Simulation summary

Cl interstitial in amorphous In-Ga-Zn-O (In:Ga:Zn = 2:1:1), where at charge -1 it settles as chloride, Cl forming a 2.42 Å bond to In and a 2.61 Å bond to Ga, Fermi level at the bottom of the conduction band, ½Cl2 as the reference state by DD-PBE0 (remark: a learned potential made the glass; not checked against measurements; one site in one model) => formation energy of the defect in the -1 charge state -1.23 eV
SiH2CH3 adsorbed on the Si-terminated CoSi2(111) surface by optB88-vdW//rev-vdW-DF2 (remark: the same calculation in rev-vdW-DF2 missed its lab check) => formation energy (gas-phase references: CH4, SiH4, H2) -0.58 eV
CH2CCHC/Rh(111) adsorption system by optB88-vdW//rev-vdW-DF2 (remark: the same calculation in rev-vdW-DF2 missed its lab check) => ΔE_form (ref. CH4(g) and H2(g)) 3.97 eV
Al(CH3)3Br adsorbed on Al-terminated γ-TiAl(110) by optB88-vdW//rev-vdW-DF2 (remark: the same calculation in rev-vdW-DF2 missed its lab check) => formation energy (reference phases: Al(s), HBr(g), CH4(g), H2(g)) -0.48 eV